Computed values

Within HISS, N on O's site in amorphous InGaZnO4 (at an O site originally bonded to Ga at 1.89 Å, Zn at 2.02 Å, In at 2.18 Å) (remark: a learned potential made the glass; not checked against measurements, and a related check on crystals missed; a single hole may be bound too weakly; one site in one model) is found to have an effective correlation energy U of 0.75 eV. a C vacancy near the interface of SiO2 on 4H-SiC(11-20) (4H-SiC side of interface 2, depth 3.8 Å, site with 4 Si neighbors) was studied in r²SCAN (remark: one site in one model; a nearby site is lower; a lower state of another sort isn't counted; includes a wider rearrangement of the stack; the same calculation in HSE06 missed its lab check), where its effective correlation energy U (charge +1) equals -0.32 eV and its effective correlation energy U (charge 0) equals 1.70 eV.